Simulation summary

NbPt12Al3 [P4/mmm], neutral point defect Pt_Al (site 2 of 2), vs. pure elements, 32 atoms/cell by DFT (PBEsol) (remark: doubtful) => ΔE_f 3.08 eV
SrRh6Sb3As [P-6m2], point defect Ni_Rh (11-fold site), site fraction 1/18 by HSE06 hybrid DFT => density of states N(E) averaged over approximately E_F ± 0.4 eV 0.347 states/eV per atom
K2MnCl4Br2 [I4/mmm] by HSE06 hybrid DFT => calculated VBM–CBM gap 1.35 eV
ZrMnPt2 [P4/mmm], neutral point defect C_i, supercell size: 32 atoms by SOGGA => density of states N(E) averaged over approximately E_F ± 0.4 eV 0.618 states/eV per atom, DOS spin polarization near E_F -59.21 %, cell spin magnetic moment 21.61 Bohr magnetons, max. atomic spin moment m_s 3.024 Bohr magnetons